When Mn3FeGe2 in Amm2, #38 (no spin) is calculated with r2SCAN+rVV10, the volume is 11.6 Å³/atom. When RaBe(AsO4)F in Cc, #9 is calculated with r2SCAN+rVV10, the volume is 13.7 Å³/atom. When YZr2N3 in C2/m, #12 is calculated with DFT (r2SCAN), the volume is 12.8 Å³/atom. We ran r2SCAN+rVV10 on Cu2ZnGeTe2S2 in P1, #1 (no spin) and found that its volume is 22.2 Å³/atom. We ran r2SCAN+rVV10 on BiSbSi2Te6 in R3, #146 and found that its volume is 33.0 Å³/atom. When SrPd4P3 in P4/mmm, #123 is calculated with DFT (r2SCAN), the volume is 16.7 Å³/atom. When Hf24Mo8C32N in P1, #1 (no spin) is calculated with DFT (r2SCAN), the volume is 11.9 Å³/atom. We ran DFT (r2SCAN) on Lu4Pb2C in I4/mmm and found that its volume is 24.4 Å³/atom. When CuHg2InS4 in I-4 is calculated with DFT (r2SCAN), the volume is 23.4 Å³/atom. We ran hybrid DFT (HSE06) on Ba15CdHf4Ti12O48 in Cm, #8 and found that its volume is 13.3 Å³/atom. We ran DFT (r2SCAN) on AlCrO3 in P21/m, #11 and found that its volume is 10.7 Å³/atom. We ran DFT (r2SCAN) on BaTiTeO6 in P-31c, #163 and found that its volume is 15.1 Å³/atom.